Simulation summary

DFT-PBEsol predicts that Ga at the Σ3 (111)[1-10] symmetric tilt grain boundary in bcc Mo (one solute atom per 0.69 nm²) (remark: only its sign in r2SCAN was checked against measurements) has a Rice-Wang embrittlement energy per solute atom, signed negative for embrittlers and positive for cohesion enhancers, solute at its lowest-energy site on either fracture surface of -0.83 eV.
RPBE gives Be solute atom at the Σ3 (111) symmetric tilt grain boundary about [1-10] in fcc Cu (1 solute atom per 0.66 nm²) (remark: only its sign in r2SCAN was checked against measurements) a Rice-Wang embrittlement energy per solute atom, signed negative for embrittlers and positive for cohesion enhancers, solute at its lowest-energy site on either fracture surface of 0.01 eV.
DFT-r2SCAN gives Ir at the coincidence interface of Mo(001) with TiN(001) (one solute atom per 0.79 nm², matched at 8:9 surface cells, rotated by 45°, TiN strained by -0.7% and -0.7%) (remark: this method missed its lab check; an idealized interface, with no sites tried inside the TiN; may not be fully relaxed) a Rice-Wang embrittlement energy per solute atom, signed negative for embrittlers and positive for cohesion enhancers, solute ending up on the Mo fracture surface of 1.33 eV and a change in work of separation per area for cleavage that leaves the solute on molybdenum of 0.27 J/m2.
DFT-PBEsol predicts that Mg at the coincidence boundary between Ru (0001) and WC-prototype TaN (0001) terminated by Ta (solute coverage 1 atom per 1.01 nm², 16:13 coincidence cell, 13.9° rotation, TaN strained 2.2% and 2.2%) (remark: the same calculation in r2SCAN missed its lab check; an idealized interface, with no sites tried inside the TaN; the conductor would break within itself first) has a Rice-Wang embrittlement energy per solute atom, signed negative for embrittlers and positive for cohesion enhancers, solute ending up on the Ru fracture surface of -1.50 eV.
RPBE predicts that Ti_Si at the coincidence interface of tetragonal MoSi2(110) with 3C-SiC(111) terminated by Si (solute coverage 1 atom per 0.71 nm², 4:9 coincidence cell, 0.1° rotation, SiC strained -2% and -2.3%) (remark: the same calculation in r2SCAN missed its lab check; an idealized interface, with no sites tried inside the SiC; includes a transfer of charge that parted faces wouldn't have) has a Rice-Wang change in work of separation per solute atom, solute on the SiC fracture surface (negative if embrittling) of 1.82 eV.